DFT results

bare Ta(110) surface, ordered monolayer of the alcohol C10H5F17O (R-OH → RO* + ½ H2, R = 1H,1H,2H,2H-perfluorodecyl), 2.61 × 10¹⁴ molecules/cm², 1 per cell | rev-vdW-DF2 (remark: this kind of calculation missed its lab check) | adlayer thickness from the outermost atom of the uncoated surface to that of the adsorbates, disregarding hydrogen: 11.1 Å